Calculated properties

- amorphous InGaZnO4, O atom (bonded to 2 In and 1 Zn; 2.72 Å from the defect) at interstitial H (charge -1; as H on metal; nearest metals Zn at 1.7 Å, Ga at 1.9 Å, In at 3.0 Å, In at 3.3 Å and Zn at 3.4 Å): HSE06 on r2SCAN geometries (remark: such values missed their lab check; a learned potential made the glass; usually not the lowest form at this charge) ¹⁷O quadrupole coupling constant (C_Q) 4.72 MHz
- a-In–Ga–Zn–O with cation ratio In:Ga:Zn = 3:1:2, O atom (bonded to 3 In; to 3 In and 1 Zn without the defect; 3.56 Å from the defect) at interstitial H (charge +1; as a hydroxyl; nearest metals Zn at 2.2 Å, Ga at 2.5 Å, In at 2.6 Å, In at 2.9 Å and In at 2.9 Å): r2SCAN (remark: such values missed their lab check; a learned potential made the glass) ¹⁷O quadrupole coupling constant (C_Q) 3.92 MHz, EFG tensor asymmetry 0.58
- a-In–Ga–Zn–O with cation ratio In:Ga:Zn = 5:1:6, O atom (bonded to 4 In; 3.56 Å from the defect) at an O vacancy (charge +2; the missing O was bonded to 4 In; nearest metals In at 1.7 Å, In at 2.1 Å, In at 2.3 Å, In at 2.5 Å and Zn at 3.2 Å): r2SCAN (remark: such values missed their lab check; a learned potential made the glass; includes a lasting rearrangement of the glass) ¹⁷O quadrupole coupling constant (C_Q) 3.44 MHz, EFG tensor asymmetry 0.60
- amorphous In-Zn-O with In:Zn = 1:1, O atom (bonded to 3 In; to 3 In and 1 Zn without the defect; 2.12 Å from the defect) at an O vacancy (charge +2; the missing O was bonded to 4 In; nearest metals In at 1.8 Å, In at 2.3 Å, In at 2.7 Å, In at 2.7 Å and In at 3.4 Å): HSE06 on r2SCAN geometries (remark: such values missed their lab check; a learned potential made the glass; the structure isn't a minimum in HSE06; includes a lasting rearrangement of the glass) ¹⁷O quadrupole coupling constant (C_Q) -2.08 MHz
- a-In–Ga–Zn–O with cation ratio In:Ga:Zn = 3:1:1, O atom (bonded to 2 In and 1 Ga; 2.65 Å from the defect) at interstitial H (charge -1; as H on metal; nearest metals In at 1.8 Å, Ga at 1.8 Å, In at 3.1 Å, Ga at 3.1 Å and In at 3.4 Å): LAK on r2SCAN geometries (remark: such values missed their lab check; a learned potential made the glass; usually not the lowest form at this charge) ¹⁷O quadrupole coupling constant (C_Q) 4.65 MHz
- a-In–Ga–Zn–O with cation ratio In:Ga:Zn = 1:1:2, O atom (bonded to 1 In and 2 Ga; 3.03 Å from the defect) at an O vacancy holding one H (charge -1; as H on metal; the missing O was bonded to 2 Ga and 1 Zn; nearest metals Ga at 1.6 Å, Zn at 2.0 Å, In at 3.0 Å, Zn at 3.2 Å and Zn at 3.4 Å): r2SCAN (remark: such values missed their lab check; a learned potential made the glass; it may ionize in a larger cell; metals trap two of the electrons, and in HSE06 such forms are almost never as stable as charge +1; includes a lasting rearrangement of the glass) ¹⁷O quadrupole coupling constant (C_Q) 5.82 MHz, EFG tensor asymmetry 0.46
- a-In–Ga–Zn–O with cation ratio In:Ga:Zn = 2:1:1, O atom (bonded to 3 In at 2.09 to 2.22 Å), non-defective cell, melt-quench realization 5: r2SCAN with semicore states (remark: such values missed their lab check; a learned potential made the glass) ¹⁷O quadrupole coupling constant (C_Q) 3.80 MHz
- amorphous In-Zn-O with In:Zn = 1:2, O atom (of a hydroxyl; neighbours Zn at 2.04 Å (which has 4 O), In at 2.17 Å (6 O), In at 2.24 Å (5 O); H at 0.979 Å; 0.98 Å from the defect) at interstitial H (charge +1; as a hydroxyl; nearest metals Zn at 2.5 Å, In at 2.5 Å, In at 2.7 Å, In at 2.7 Å and In at 2.8 Å): HSE06 on r2SCAN geometries (remark: such values missed their lab check; a learned potential made the glass) ¹⁷O quadrupole coupling constant (C_Q) -5.79 MHz, EFG tensor asymmetry 0.39
- amorphous In-Ga oxide (In:Ga = 2:1), O atom (bonded to 1 In and 2 Ga; 2.89 Å from the defect) at interstitial H (charge -1; as H on metal; nearest metals Ga at 1.8 Å, In at 1.8 Å, In at 2.9 Å, Ga at 3.0 Å and Ga at 3.3 Å): r2SCAN (remark: such values missed their lab check; a learned potential made the glass; usually not the lowest form at this charge) ¹⁷O quadrupole coupling constant (C_Q) 6.12 MHz, EFG tensor asymmetry 0.09
- amorphous In-Ga-O with In:Ga = 1:1, O atom (bonded to 1 In and 2 Ga; to 2 In and 2 Ga without the defect; 2.54 Å from the defect) at an O vacancy (charge +2; the missing O was bonded to 1 In and 3 Ga; nearest metals In at 2.0 Å, Ga at 2.3 Å, Ga at 2.5 Å, Ga at 2.6 Å and Ga at 2.9 Å): r2SCAN (remark: such values missed their lab check; a learned potential made the glass) ¹⁷O quadrupole coupling constant (C_Q) -3.83 MHz, EFG tensor asymmetry 0.75
- amorphous In-Ga-O with In:Ga = 3:1, O atom (bonded to 4 In; 3.93 Å from the defect) at interstitial H (charge -1; as a hydroxyl; nearest metals In at 2.6 Å, In at 2.7 Å, In at 2.8 Å, In at 2.9 Å and In at 3.1 Å): LAK on r2SCAN geometries (remark: such values missed their lab check; a learned potential made the glass; it may ionize in a larger cell; metals trap two of the electrons, and in HSE06 such forms are almost never as stable as charge +1; the sign means little, as η is near 1) ¹⁷O quadrupole coupling constant (C_Q) 1.71 MHz
- amorphous In-Ga-Zn oxide (In:Ga:Zn = 1:3:2), O atom (bonded to 1 In, 2 Ga and 1 Zn; 2.83 Å from the defect) at an O vacancy holding one H (charge -1; as H on metal; the missing O was bonded to 3 Ga and 1 Zn; nearest metals Ga at 2.0 Å, Ga at 2.2 Å, Ga at 2.4 Å, Zn at 2.4 Å and Ga at 3.0 Å): LAK on r2SCAN geometries (remark: such values missed their lab check; a learned potential made the glass; it may ionize in a larger cell; metals trap two of the electrons, and in HSE06 such forms are almost never as stable as charge +1; includes a lasting rearrangement of the glass) ¹⁷O quadrupole coupling constant (C_Q) 1.43 MHz